| Compound | Symmetry | System | Functional | Result |
|---|---|---|---|---|
| ordered Sn₀.₅Si₀.₅C | P3m1, #156 | V_C⁰ center (site 5 of 6), 36 atoms per supercell, pure elements as reference | PET-OMat-S (machine-learned potential) | defect formation energy 2.20 eV |
| Hf3NbN4 | Pm-3m | - | DFT (PBEsol) | D_calc 12.74 g/cm³; mean distance to the closest neighbouring atom 2.234 angstrom; unit cell dimension a 4.468 angstrom; average distance d_avg from Hf to the 6 nearest atoms 2.234 angstrom; average distance d_avg from Nb to the 6 nearest atoms 2.234 angstrom |
| SnBiSbTe4 | R-3m | - | r2SCAN+rVV10 | formation energy per atom -0.23 eV per atom |
| B₃NP₂ | Imm2, #44 | - | MACE-MPA-0 (machine-learned potential) | formation energy per atom -0.33 eV per atom |